Computed values

Q: What does DFT-r2SCAN give for V6ReSb (space group Pm-3)?
A: The formation energy per atom is -0.2 eV/atom.

Q: What does DFT-r2SCAN give for Ti$_2$Ru$_2$Rh$_4$B (space group Imm2)?
A: The formation energy per atom is -0.6 eV/atom.

Q: What does DFT-r2SCAN give for AgXeF4 (space group Pmna)?
A: The formation energy per atom is -0.9 eV/atom.

Q: What does r2SCAN+U give for FePdF$_6$ (space group C2/c)?
A: The formation energy per atom is -2.0 eV/atom.

Task: estimate the r2SCAN+rVV10 result for RbLiHgCl$_4$ (space group I$\bar{4}$).
Answer: formation energy per atom -1.6 eV/atom

Q: What does DFT-r2SCAN give for Ta$_3$Co$_8$Si$_3$ (space group Fm$\bar{3}$m) (spin-unpolarized)?
A: The formation energy per atom is -0.4 eV/atom.

Task: estimate the r2SCAN+rVV10 result for CsTh2Te6 (space group Amm2).
Answer: formation energy per atom -1.3 eV/atom

Q: What does DFT-r2SCAN give for LuCoH6 (space group R-3m)?
A: The formation energy per atom is -0.4 eV/atom.

Task: estimate the DFT-r2SCAN result for Cs2SnI2Br4 (space group I4/mmm).
Answer: formation energy per atom -1.3 eV/atom

Task: estimate the DFT-r2SCAN result for HoPd2Cu2In (space group Imm2) (no spin).
Answer: formation energy per atom -0.6 eV/atom

Q: What does DFT-r2SCAN give for YbHf2Ta3Ge3 (space group I4/mmm)?
A: The formation energy per atom is -0.6 eV/atom.

Q: What does r2SCAN+U give for K$_2$NaMnF$_6$ (space group I4/mmm)?
A: The formation energy per atom is -3.0 eV/atom.

Task: estimate the DFT-r2SCAN result for SrInTa$_2$O$_6$ (space group Fm$\bar{3}$m).
Answer: formation energy per atom -2.8 eV/atom

Task: estimate the DFT-PBE result for A15 Nb3Ga (space group Pm-3n).
Answer: formation energy per atom -0.2 eV/atom

Task: estimate the r2SCAN+rVV10 result for CaMgP2Se6 (space group P-1).
Answer: formation energy per atom -0.8 eV/atom

Q: What does DFT-PBE give for Ho$_3$Pt$_4$Si$_4$ (space group Immm)?
A: The formation energy per atom is -1.1 eV/atom.